NaZr3AsS4 [P3m1] | r2SCAN+rVV10 | net magnetization: 0.0 μB/atom
PtHf2Se4S2 [P3m1], temperature: 300 | Boltzmann equation in PET-MAD, on a structure that the potential relaxed and DFT didn't | average lattice thermal conductivity at 300 K from the Boltzmann transport equation with a machine-learned potential: 11.96 W m-1 K-1 | phonon thermal conductivity in the direction of highest conductivity at 300 K from Boltzmann transport calculations with an ML potential: 17.80 W m-1 K-1 | lattice thermal conductivity along the least conductive direction at 300 K (BTE, machine-learned potential): 0.27 W m-1 K-1 | lattice thermal conductivity anisotropy ratio κ_max/κ_min at 300 K (BTE, machine-learned potential): 65.91 | orientation-averaged phonon thermal conductivity at 300 K excluding phonon-isotope scattering (BTE with MLIP force constants): 12.30 W m-1 K-1 | average phonon linewidth as a percentage of frequency at 300 K from a BTE calculation with a machine learning potential (MLP): 1.8 %
Cl4OsSc4 [#15] | r2SCAN meta-GGA | off-diagonal share of κ_lat at 300 K with the r2SCAN meta-GGA: 10 % | ratio of maximum to minimum directional lattice thermal conductivity at 300 K from the Boltzmann transport equation with the r2SCAN functional: 2.70 | lattice thermal conductivity along the least conductive direction at 300 K (BTE, r2SCAN): 1.75 W m-1 K-1 | mean relative phonon linewidth at 300 K (r2SCAN): 1.9 % | largest eigenvalue of κ_lat (r2SCAN, phonon BTE, T = 300 K): 4.74 W m-1 K-1 | κ-weighted median phonon MFP (r2SCAN, BTE, 300 K): 23.8 nm
orthorhombic germanium monosulfide [#62] | r2SCAN+rVV10 | heavier-carrier mean m*: 1.04 m₀
Br2SeSn2 [#166] | r2SCAN, of the electrons alone, at long wavelengths | refr. index: 2.945 | birefringence δ: 0.733
ordered ZrBr0.5Cl0.5 [#160], temperature: 900, doping: 20 | r2SCAN meta-GGA | transport effective mass of electrons for n = 10²⁰ cm⁻³ at 900 K: 1.53 m₀ | Fermi surface complexity factor at 900 K for an electron concentration of 10²⁰ cm⁻³: 3.4 | peak thermoelectric power factor (PF) for electrons along the most favorable axis at 900 K with a constant relaxation time of 10 fs: 49.1 μW/(cm K²) | p-type conductivity mass at 900 K and a doping level of 10²⁰ cm⁻³: 0.92 m₀ | Fermi surface complexity factor at 900 K for a hole concentration of 10²⁰ cm⁻³: 0.6
CeKNi2P2 [#164] | DFT (PBEsol) | log10 of the Kondo temperature T_K in K: 3.8 | fraction of time with no 4f electrons on Ce within the Kondo model: 41 % | 4f hybridization strength averaged over the 3 eV below the Fermi level: 192 meV
Ba2Sb2HF [Pm] | r2SCAN+rVV10 | mean atomic volume: 29 Å³/atom